Calculated properties

Formula & Symmetry & Functional & Result & lab value \\
\hline
orthorhombic NaTlS & Pnma & G0W0 with spin-orbit coupling & calculated band-gap energy 1.5 eV & - \\
trigonal TiTa$_2$S$_6$ & P-31m & r2SCAN+rVV10 & transport spin polarization (negative if minority spins dominate) 0.00 %; r.m.s. velocity on the Fermi surface 5.14 10⁵ m/s; minimum plasma frequency over all directions 1.35 eV; resistivity × mean free path (ρλ) 17.2 10⁻¹⁶ Ω m²; best-axis ρλ product 12.0 10⁻¹⁶ Ω m²; resistivity–mean free path product along the least favorable axis 131.4 10⁻¹⁶ Ω m² & - \\
triclinic NbNOF$_6$ & P-1 & HSE06 hybrid DFT & calculated band-gap energy 5.2 eV & - \\
tetragonal ZrNbReSiO$_{10}$ & P4$_2$ & r2SCAN meta-GGA & formation enthalpy -2.5 eV atom⁻¹ & - \\
tetragonal Li$_2$B$_4$O$_7$ (lithium tetraborate) & I4$_1$cd & r2SCAN meta-GGA & ρ 2.40 g cm⁻³; formation energy ΔE$_{cp}$ relative to the most competing phases 1 meV atom⁻¹; atomisation energy per atom 6.27 eV atom⁻¹ & density = 2.44 g/cm³ (diomignite, natural mineral, directly measured) \\
orthorhombic Cu$_3$ScO$_6$ & Cmmm & r2SCAN+U & formation enthalpy -1.4 eV atom⁻¹ & - \\
orthorhombic TiMoSi$_4$ & F222 & r2SCAN meta-GGA & formation enthalpy -0.5 eV atom⁻¹ & - \\
cubic Ta$_9$Ru$_7$ & Pm-3m & r2SCAN meta-GGA & cell volume per atom 16 Å^3/atom & - \\
monoclinic Gd$_3$Ti$_4$SbO$_{14}$ & P2$_1$ & r2SCAN+U & calculated E$_g$^dir 2.81 eV & - \\
monoclinic CaNi$_5$O$_{10}$ & C2/m & r2SCAN meta-GGA & maximum on-site magnetic moment 1.56 Bohr magnetons; magnetization 0.00 T; FM stabilisation energy against the most favourable competing order -5 meV per magnetic atom & - \\
orthorhombic Sr$_2$Bi$_2$O$_5$ & Pnma & HSE06 hybrid DFT & calculated band-gap energy 3.2 eV & - \\
hexagonal InWN$_2$ & P-6m2 & r2SCAN meta-GGA & formation enthalpy -0.3 eV atom⁻¹ & - \\